DFT results

Ca2Cu17 [R-3m] | DFT-r2SCAN | plasma frequency ω<sub>p</sub>: 5.17 eV | root-mean-square Fermi velocity: 6.71 ×10⁵ m/s | ρ<sub>0</sub> × λ: 13.2 ×10⁻¹⁶ Ω m² | plasma frequency along the direction where it is lowest: 4.94 eV | plasma frequency along the direction where it is highest: 5.60 eV | best-axis ρλ: 12.0 ×10⁻¹⁶ Ω m²
C<sub>3</sub>Hf<sub>4</sub>Zn [P6<sub>3</sub>/mmc] | DFT-r2SCAN | plasma frequency ω<sub>p</sub>: 3.42 eV | root-mean-square Fermi velocity: 5.69 ×10⁵ m/s | ρ<sub>0</sub> × λ: 24.3 ×10⁻¹⁶ Ω m² | plasma frequency along the direction where it is lowest: 1.92 eV | plasma frequency along the direction where it is highest: 3.97 eV | best-axis ρλ: 18.5 ×10⁻¹⁶ Ω m²